Calculated properties

HSE12s predicts that a neutral Mg-site vacancy (VMg) in trigonal PtLaMg (P31m) (periodic cell with 27 atoms) has an electronic DOS in a window of about ±0.4 eV centered on the Fermi energy of 0.620 states/eV per atom.

DFT-PBEsol predicts that the (001) surface plane of tetragonal NiBa2O4 (I4/mmm) (thickness t = 6.4 Å) has a vacuum work function of 3.04 eV.

PBEsol+SOC predicts that a Fe dopant on a Si site (FeSi) in rhombohedral In2ZnSiO6 (R-3) (sublattice concentration 1/4) has a total spin moment per cell of 2 Bohr magnetons, a maximum spin magnetic moment on a single atom of 1.720 Bohr magnetons and a magnitude of the largest atomic orbital magnetic moment of 0.288 Bohr magnetons.

vdW-DF-cx gives the (100) surface plane of tetragonal Sn3PdBa (I4mm) (thickness t = 7.3 Å) (remark: doubtful: it includes the strain energy of another functional's geometry) a surface energy σ of 0.85 J m⁻².

DFT-r2SCAN gives orthorhombic CoTiZrGe (Pmc2_1) (remark: doubtful: the cell and its end members may not have kept one structure) a ΔH_mix relative to Zr2CoGe (Pmc21) and Ti2CoGe (Pmc21) of 22.56 meV per atom.

DFT-PBEsol predicts that the (111) surface plane of cubic Co6Hf2B (Fm-3m) (thickness t = 12.9 Å) has an electronic DOS in a window of about ±0.2 eV centered on the Fermi energy of 0.910 states/eV per atom, a DOS spin polarization near E_F of -39.27 % and a maximum spin magnetic moment on a single atom of 0.689 Bohr magnetons.

DFT-PBEsol gives the (100) surface plane of orthorhombic Rh2Zr (Pnma) (thickness t = 8.3 Å) a mean nearest-neighbour distance of 2.631 Å, a film thickness (nucleus to nucleus) of 7.002 Å and a shortest interatomic contact of 2.566 Å.

DFT-PBEsol predicts that a Cu dopant on a Pt site (CuPt) (next to 2 Mo, 6 Ni and 4 Pt) in orthorhombic Ni5Pt6Mo (Cmmm) (sublattice concentration 1/18) has a ΔE_sub of 0.32 eV.

DFT-PBEsol gives cubic MnK2H6 (Fm-3m) a maximum spin magnetic moment on a single atom of 2.485 Bohr magnetons.

DFT-r2SCAN gives a neutral S-site vacancy (VS) (site 6 of 6) in trigonal Zn7CdS6Te2 (P3m1) (vs. pure elements, 48 atoms/cell) an E_form of 4.01 eV.

DFT-HSE06 gives a N dopant on an O site (NO) in cubic Mg2Ca6O (Fm-3m) (sublattice concentration 1/4) a ΔE_sub of 3.06 eV.

DFT-PBEsol predicts that tetragonal Al5NiCoRu3 (P4mm) has a unit-cell edge length a of 2.948 Å, a cell length c of 14.46 Å, a volumetric mass density of 7.341 g/cc, a mean nearest-neighbour distance of 2.526 Å and a shortest interatomic contact of 2.505 Å.